gas-phase abstraction Mo(PhEt)2 + CH3 → Mo(cyclo[C(CHCH3)CHCHCHCHCH])(PhEt) + CH4, PhEt: ethylbenzene; transition-state theory with Eckart tunneling on ωB97M-V//ωB97X-D3(BJ) (remark: not checked against measurements); common logarithm of the limiting high-pressure reaction probability per collision at 100 °C -9.0; common logarithm of the limiting high-pressure reaction probability per collision at 200 °C -8.1; common logarithm of the limiting high-pressure reaction probability per collision at 300 °C -7.4; common logarithm of the limiting high-pressure reaction probability per collision at 400 °C -6.8
the gas-phase protolysis SiCl(CH3)2(N(CH3)2) + HCl → SiCl2(CH3)(N(CH3)2) + CH4; transition-state theory with Eckart tunneling on ωB97M-V//ωB97X-D3(BJ) (remark: this method missed its lab check on rates); common logarithm of the limiting high-pressure reaction probability per collision at 100 °C -26.0; common logarithm of the limiting high-pressure reaction probability per collision at 200 °C -21.4; common logarithm of the limiting high-pressure reaction probability per collision at 300 °C -18.4; common logarithm of the limiting high-pressure reaction probability per collision at 400 °C -16.3
gas-phase reaction MoO2(acac)2 + SiH3NHSiH3 → MoO(N(SiH3)2)(acac)2(OH), second reactant: a molecular model of an imide bridge; surface modeled: silicon nitride; acac: acetylacetonate; transition-state theory with Eckart tunneling on ωB97M-V//ωB97X-D3(BJ) (remark: not checked against measurements; part of the path wasn't followed, so the barrier may be higher); common logarithm of the limiting high-pressure reaction probability per collision at 100 °C -24.0; common logarithm of the limiting high-pressure reaction probability per collision at 200 °C -20.6; common logarithm of the limiting high-pressure reaction probability per collision at 300 °C -18.3; common logarithm of the limiting high-pressure reaction probability per collision at 400 °C -16.6
gas-phase protolysis W((CH3)3CN)2(N(CH3)2)2 + CH3OH → W((CH3)3CN)2(N(CH3)2)(CH3O) + HN(CH3)2; transition-state theory with Eckart tunneling on ωB97M-V//ωB97X-D3(BJ) (remark: this method missed its lab check on rates); common logarithm of the limiting high-pressure reaction probability per collision at 100 °C -7.2; common logarithm of the limiting high-pressure reaction probability per collision at 200 °C -7.1; common logarithm of the limiting high-pressure reaction probability per collision at 300 °C -6.9; common logarithm of the limiting high-pressure reaction probability per collision at 400 °C -6.8